{"compound": "RbVSe2", "space_group": "I-4m2", "method": "OFR2", "density of states N(E) averaged over approximately EF ± 0.2 eV [states/eV per atom]": 0.317, "average Fermi velocity [10⁵ m/s]": 2.910, "spin polarization near the Fermi level [%]": 99.98, "highest spin magnetic moment among all atomic sites [Bohr magnetons]": 1.956}
{"compound": "TiWPt6", "space_group": "P-6m2", "method": "HSE06", "density of states N(E) averaged over approximately EF ± 0.2 eV [states/eV per atom]": 0.296}
{"compound": "Ni2Te", "space_group": "Cmcm", "system": "+1.5% biaxial strain in the (010) plane, other dimensions held", "method": "HSE12", "density of states N(E) averaged over approximately EF ± 0.2 eV [states/eV per atom]": 0.380}
{"compound": "WMo2C3", "space_group": "Amm2", "method": "r²SCAN", "density of states N(E) averaged over approximately EF ± 0.2 eV [states/eV per atom]": 0.176, "Drude plasma energy ħω_p averaged over directions [eV]": 3.707, "ρ0λ averaged over transport directions [10⁻¹⁶ Ω m²]": 20.21}
{"compound": "ordered Sn1.5Ge1.5C2", "space_group": "R3m", "method": "revTPSS", "density of states N(E) averaged over approximately EF ± 0.2 eV [states/eV per atom]": 0.258}
{"compound": "ZrVPb", "space_group": "I4/mmm", "system": "in the ZrVSb lattice", "method": "r²SCAN", "density of states N(E) averaged over approximately EF ± 0.2 eV [states/eV per atom]": 0.641}
{"compound": "Ge2C", "space_group": "I41/amd", "method": "r²SCAN", "density of states N(E) averaged over approximately EF ± 0.2 eV [states/eV per atom]": 0.096}
{"compound": "Au2In3Sn", "space_group": "P-4m2", "method": "HISS", "density of states N(E) averaged over approximately EF ± 0.2 eV [states/eV per atom]": 0.307}
{"compound": "Y3AgZn3Si2", "space_group": "P-62m", "method": "SCAN+rVV10", "density of states N(E) averaged over approximately EF ± 0.2 eV [states/eV per atom]": 0.234}
{"compound": "TaMoZn4", "space_group": "F-43m", "system": "in the ZrMoZn4 lattice", "method": "HSE12", "density of states N(E) averaged over approximately EF ± 0.2 eV [states/eV per atom]": 0.255}
{"compound": "TaMo4", "space_group": "I4/m", "method": "PBEsol", "density of states N(E) averaged over approximately EF ± 0.2 eV [states/eV per atom]": 0.485}
{"compound": "SrMg2In2", "space_group": "I4/mmm", "method": "r2SCAN+SOC", "density of states N(E) averaged over approximately EF ± 0.2 eV [states/eV per atom]": 0.414}
{"compound": "ErCoSi", "space_group": "P4/nmm", "method": "PBEsol", "density of states N(E) averaged over approximately EF ± 0.2 eV [states/eV per atom]": 2.997, "spin polarization near the Fermi level [%]": -82.16, "highest spin magnetic moment among all atomic sites [Bohr magnetons]": 2.571}
{"compound": "Hf2CSn MAX phase", "space_group": "P63/mmc", "method": "r2SCAN+SOC", "density of states N(E) averaged over approximately EF ± 0.2 eV [states/eV per atom]": 0.357}
{"compound": "ordered W0.5Mo0.5Ru", "space_group": "Pmmm", "method": "PBEsol", "density of states N(E) averaged over approximately EF ± 0.2 eV [states/eV per atom]": 1.033, "average Fermi velocity [10⁵ m/s]": 4.886, "G_Hill [GPa]": 135.7, "VRH-averaged elastic modulus E [GPa]": 356.4, "Poisson's ratio νH in the Hill approximation": 0.313, "aggregate compressional wave velocity VP [km/s]": 6.007}
{"compound": "HfZn2Ge", "space_group": "P4/mmm", "method": "PBEsol", "density of states N(E) averaged over approximately EF ± 0.2 eV [states/eV per atom]": 0.355, "average Fermi velocity [10⁵ m/s]": 7.305, "G_Hill [GPa]": 60.05, "VRH-averaged elastic modulus E [GPa]": 153.7, "elastic tensor component C11 [GPa]": 202.9, "elastic tensor component C12 [GPa]": 87.58}
{"compound": "SrCu2P4", "space_group": "I4/mmm", "method": "PBEsol", "density of states N(E) averaged over approximately EF ± 0.2 eV [states/eV per atom]": 0.317, "G_Hill [GPa]": 24.37, "VRH-averaged elastic modulus E [GPa]": 67.06, "elastic tensor component C11 [GPa]": 131.7, "elastic tensor component C12 [GPa]": 75.16, "elastic tensor component C13 [GPa]": 72.99}
{"compound": "OsCu5", "space_group": "Cmmm", "system": "on the lattice of OsPt5", "method": "PBEsol", "density of states N(E) averaged over approximately EF ± 0.2 eV [states/eV per atom]": 0.933}
{"compound": "BaMgAu2Zn2", "space_group": "P-3m1", "method": "MGGAC", "density of states N(E) averaged over approximately EF ± 0.2 eV [states/eV per atom]": 0.502}
{"compound": "YAgNiB2C", "space_group": "I-4m2", "method": "PBEsol", "density of states N(E) averaged over approximately EF ± 0.2 eV [states/eV per atom]": 0.486, "G_Hill [GPa]": 66.08, "VRH-averaged elastic modulus E [GPa]": 175.6, "elastic tensor component C11 [GPa]": 245.6, "elastic tensor component C12 [GPa]": 154.8, "elastic tensor component C13 [GPa]": 105.3}
{"compound": "Ag2HgPbTe4", "space_group": "I-42m", "method": "PBEsol+SOC", "density of states N(E) averaged over approximately EF ± 0.2 eV [states/eV per atom]": 0.246}
{"compound": "CuInSn", "space_group": "Ima2", "method": "r²SCAN", "density of states N(E) averaged over approximately EF ± 0.2 eV [states/eV per atom]": 0.359}
{"compound": "Ti2GaN", "space_group": "R-3m", "method": "r²SCAN", "density of states N(E) averaged over approximately EF ± 0.2 eV [states/eV per atom]": 0.418, "average Fermi velocity [10⁵ m/s]": 3.376, "Drude plasma energy ħω_p averaged over directions [eV]": 3.789, "Drude plasma frequency for light polarized in the basal plane [eV]": 3.801, "c-axis unscreened plasma energy [eV]": 3.765, "ρ0λ averaged over transport directions [10⁻¹⁶ Ω m²]": 15.34}
{"compound": "HfPt2Au", "space_group": "I4/mmm", "method": "r²SCAN", "density of states N(E) averaged over approximately EF ± 0.2 eV [states/eV per atom]": 0.276, "average Fermi velocity [10⁵ m/s]": 7.136}